We ran DFT (r2SCAN) on the (111) surface of Gd2B5 in P21/c and found that its work function is 2.64 eV.